gaseous SiFCl3⁻, doublet, anion of: trichlorofluorosilane
functional: ωB97X-D3(BJ)
maximum bond angle θ(Cl-Si-F): 103 degrees